Calculated properties

formula; space group; case; functional; remark; result
Cs2BiSbO4; C2, No. 5; -; PBEsol; -; electron effective mass 0.88 mₑ
Rb2UBr6; Fm-3m, No. 225; (001) biaxial strain, ε = +3%; PBEsol+SOC; doubtful; electronic DOS in a window of about ±0.2 eV centered on the Fermi energy 0.695 states/eV per atom
Zn4AlGaO7; P6_3/mmc, No. 194; (0001) biaxial strain, ε = +3%; PBEsol; -; electron effective mass 0.20 mₑ
YGeNO2; I2_12_12_1, No. 24; -; PBEsol; without LO-TO splitting; maximum zone-center phonon frequency (no LO-TO splitting) 865 cm^-1
EuHCl (europium hydride chloride); P4/nmm, No. 129; uniaxial strain ∥ [110]: +1%; PBE0; -; magnetic moment 2.33 μB per atom
antiperovskite tetracobalt nitride; -; uniaxial strain ∥ [001]: +1%; AM05+SOC; -; magnetic moment 1.23 μB per atom
Cs2Ca2H2Cl3F; Cmcm; -; r²SCAN; doubtful; harmonic mean of the directional hole effective masses 1.679 mₑ
ordered Hf0.25Zr0.75S0.75Se1.25; Cm, No. 8; +1.5% shear deformation between [010] and [100]; r2SCAN+D3(BJ); -; "energy relative to the unstrained structure 0.196 meV/atom; tangential stress 0.176 GPa"